With HSE06 on r²SCAN geometries, we obtain for an O atom (bonded to 2 In, 1 Ga and 1 Zn; 3.38 Å from the defect) at an O vacancy (charge +2; the missing O was bonded to 1 In, 1 Ga and 1 Zn; nearest metals Zn at 2.1 Å, In at 2.5 Å, Ga at 3.0 Å, Ga at 3.1 Å and Ga at 3.5 Å) in melt-quenched amorphous InGaZnO4 (quench rate 270 K/ps) (remark: such values missed their lab check; a learned potential made the glass) a quadrupole coupling C_Q of ¹⁷O of -3.58 MHz.